DFT results

[TPSS] anatase-type stannic oxide (remark: doubtful: it includes the strain energy of another functional's geometry): energy relative to the Fddd structure = -389.9 meV/atom